Computed values

In₃AlAs₄ [R3m], neutral As vacancy (site 6 of 8), relative to the pure elements, supercell of 48 atoms | r2SCAN+D3(BJ)-ATM (remark: doubtful: it includes the strain energy of another functional's geometry) | energy of formation: 2.83 eV
CeRh₂Ge₂ [I4/mmm], (100) facet, d_slab = 6.2 Å | HISS | theoretical band gap Eg: 0.00 eV
Rb2KCoH6 [Fm-3m] | HISS | theoretical direct band gap: 5.399 eV
Ba₂HfS₂Se₂ [I4/mmm] | N12-SX | theoretical band gap Eg: 1.48 eV